Simulation summary

Mg₄P₂Se [P4/mmm], substitutional Sb on the Mg site (next to 2 P and 2 Se), sublattice concentration 1/16 by PBE => lattice constant a 5.396 Å, lattice constant c 5.280 Å, mean distance from the doped site to its 4 nearest neighbours 2.784 Å, change in volume per atom 1.194 %
Cd₃Ni₃S₄ [Pm] by PBEsol => lattice constant a 6.830 Å, lattice constant b 3.940 Å, lattice constant c 7.485 Å, β of the conventional cell 107.6 °